DFT results

compound; symmetry; case; method; remark; result
CoGe₂Ni₃Si₂; Amm2; -; DFT (r2SCAN); -; density of electronic states g(E) within roughly 0.2 eV on either side of the Fermi level 0.187 states/eV per atom
D022 VAl3; I4/mmm; +2% biaxial strain in the (110) plane; TPSS; -; "density of electronic states g(E) within roughly 0.2 eV on either side of the Fermi level 0.246 states/eV per atom; average electron speed at the Fermi level 1.976 10⁵ m/s; ΔE vs. the undeformed cell 11.29 meV/atom; ⟨σ_∥⟩ (tension positive) 6.138 GPa"
Li3Ag2Cu; Amm2; -1% biaxial strain in the (001) plane; r²SCAN+rVV10; -; "density of electronic states g(E) within roughly 0.2 eV on either side of the Fermi level 0.298 states/eV per atom; ΔE vs. the undeformed cell 0.950 meV/atom; ⟨σ_∥⟩ (tension positive) -0.904 GPa"
Co₂HfNiSi₅; P3m1; -; DFT (r2SCAN); -; density of electronic states g(E) within roughly 0.2 eV on either side of the Fermi level 0.353 states/eV per atom
ZrN (zirconium nitride); P6̄2m; -; hybrid DFT (HSE06); -; density of electronic states g(E) within roughly 0.2 eV on either side of the Fermi level 0.438 states/eV per atom
Co₃Ga₂Ni₃; Pmmm; biaxially strained by +3.6% in the (001) plane; DFT (PBEsol); -; "density of electronic states g(E) within roughly 0.2 eV on either side of the Fermi level 1.171 states/eV per atom; spin polarization ratio near the Fermi energy -75.94 %; max. atomic spin moment m_s 1.438 μB; ΔE vs. the undeformed cell 14.47 meV/atom; ⟨σ_∥⟩ (tension positive) 5.327 GPa"
Ba₂FeO₆Pb; Fm3̄m; -; DFT (PBEsol); not the ground state; "density of electronic states g(E) within roughly 0.2 eV on either side of the Fermi level 0.119 states/eV per atom; spin polarization ratio near the Fermi energy -28.39 %; max. atomic spin moment m_s 2.597 μB"
Co₂Pt; Cmcm; -; r²SCAN+rVV10; -; "density of electronic states g(E) within roughly 0.2 eV on either side of the Fermi level 0.574 states/eV per atom; spin polarization ratio near the Fermi energy -54.90 %; max. atomic spin moment m_s 2.020 μB; local orbital moment on the most magnetic species 0.048 μB"